First-principles data

crystal, space group, system, method, remark, result
amorphous HfO2/monolayer WSe2 stack, -, W atom (bonded to 1 H at 2.05 Å and 5 Se at 2.50 to 2.53 Å; bonded to the added H; 3.1 Å into the monolayer WSe2 from the other interface) at a Se vacancy with added 2 H (charge +2; 1.3 Å into the monolayer WSe2 from the interface) in a stack, PBEsol ΔSCF on HSE06+D3(BJ) geometries, atoms' shifts narrowly missed their lab check; one small model of the interface, tungsten 4f binding-energy shift relative to the mean line inside defect-free monolayer WSe2 0.61 eV; initial-state part of the W 4f shift (relative to the mean line inside the monolayer WSe2 without the defect) 0.68 eV; final-state (screening) part of the W 4f shift (relative to the mean line inside the monolayer WSe2 without the defect) -0.07 eV
monoclinic hafnium dioxide, #14, "calcium–tungsten defect pair (Ca(Hf)–W(Hf)), charge 0, atom: W with 7 O at 1.83 to 2.23 Å, part of the defect", r2SCAN ΔSCF, "such values missed their lab check, which had only other elements", "W 4f core-level binding energy shift relative to substitutional W on the Hf site in charge state +2 -0.53 eV; W 4f BE shift due to initial-state effects, relative to the W-on-Hf defect at q = +2 -0.59 eV; final-state component of the W 4f CLS (vs. W_Hf with q = +2) 0.06 eV"
HfZrO4, Pc, "Al on Hf's site next to W on Hf's site, polar orthorhombic phase, Hf and Zr in alternate (001) planes, charge +1, atom: W with 7 O at 1.84 to 2.24 Å, part of the defect", HSE06 ΔSCF on r2SCAN geometries, "such values missed their lab check, which had only other elements", W 4f core-level binding energy shift relative to substitutional W on the Hf site in charge state +2 -0.34 eV
tungstenite (tungsten disulphide), #194, "sulfur–tungsten divacancy (V(S)–V(W)), 2H polytype, at the measured lattice, charge -2, atom: W with 5 S at 2.27 to 2.40 Å, 2.4 Å from the defect", r2SCAN ΔSCF, "such values missed their lab check, which had only other elements; the ground state's spin is unsure", W 4f core-electron binding energy shift (ΔCEBE) relative to the pristine lattice -1.26 eV; initial-state contribution to the W 4f core-level shift relative to the perfect crystal -1.14 eV; final-state term of the W 4f CLS (referenced to the defect-free bulk) -0.12 eV